1. IrSn4 (Ccce), +1.5% biaxial strain in the (001) plane, other dimensions held: r²SCAN+SOC D(E) averaged from about 0.2 eV below to about 0.2 eV above E_F 0.371 states/eV per atom
2. TaMoS4, 2D sheet, both in-plane lattice constants changed by +4.5%: DFT-r2SCAN D(E) averaged from about 0.2 eV below to about 0.2 eV above E_F 0.348 states/eV per atom
3. NbWTe4 (P-6m2), -3% (0001) biaxial strain, out-of-plane dimension fixed: DFT-PBEsol D(E) averaged from about 0.2 eV below to about 0.2 eV above E_F 0.710 states/eV per atom
4. Au4CuIn2Sn (Pmm2), at p = 8 GPa: DFT-PBEsol D(E) averaged from about 0.2 eV below to about 0.2 eV above E_F 0.311 states/eV per atom
5. HfMo2Nb2N5 (I4mm): DFT-PBEsol (remark: doubtful) D(E) averaged from about 0.2 eV below to about 0.2 eV above E_F 0.408 states/eV per atom
6. 2H-tantalum disulphide: vdW-DF-C09 D(E) averaged from about 0.2 eV below to about 0.2 eV above E_F 0.766 states/eV per atom
7. α-CTa2: PW91 D(E) averaged from about 0.2 eV below to about 0.2 eV above E_F 0.232 states/eV per atom, average band velocity magnitude at E_F 4.508 10⁵ m/s
8. Mn2FeNi3 (Pmmm), -1% axial strain in the [100] direction: DFT-PBE D(E) averaged from about 0.2 eV below to about 0.2 eV above E_F 1.186 states/eV per atom, spin polarization P close to the Fermi level 36.04 %, largest on-site spin moment 2.338 Bohr magnetons
9. CoRuNi2Ge4 (Pm), +2.4% axial strain in the [010] direction: DFT (LDA) D(E) averaged from about 0.2 eV below to about 0.2 eV above E_F 0.371 states/eV per atom
10. MoGeSi (I4mm), +1% (001) biaxial strain: RPBE (remark: doubtful) D(E) averaged from about 0.2 eV below to about 0.2 eV above E_F 0.124 states/eV per atom
11. PbSi3CGe3 (Pmm2), +2% (100) biaxial strain: revTPSS D(E) averaged from about 0.2 eV below to about 0.2 eV above E_F 0.207 states/eV per atom
12. SnGeTe4 (P-3m1): LDA (VWN) (remark: doubtful) D(E) averaged from about 0.2 eV below to about 0.2 eV above E_F 0.731 states/eV per atom